First-principles data

orthorhombic Ca₂GeIr₂ (Immm, No. 71)
functional: r2SCAN meta-GGA
mean atomic volume: 20.4 Å³/atom

Li2NiH5 (Imm2)
functional: GGA-PBEsol
E_f: -0.29 eV/atom

AsTe2O6F (Pmn21)
functional: r2SCAN+D4
total (electronic + ionic) dielectric constant: 15.1

orthorhombic LiPtSb (Pnma, No. 62)
functional: r2SCAN meta-GGA
mean atomic volume: 18.6 Å³/atom